Simulation summary

With r2SCAN's bands with HSE06's correction to the gap (without spin-orbit coupling), we obtain for Au2BrCl [P42cm] (temperature: 300, doping: 19) a calculated band gap of the band structure used (negative for band overlap) of 2.69 eV.